Computed values

| Compound | Symmetry | System | Theory | Calculated band gap [eV] |
|---|---|---|---|---|
| tetragonal SrZrO3 | I4/mcm | -1% uniaxial strain along [110] | PBE0@PBE | 6.24 |
| TaMo₃CN | Cm | +2.25% biaxial (001) strain at constant perpendicular cell length | LDA | 0.00 |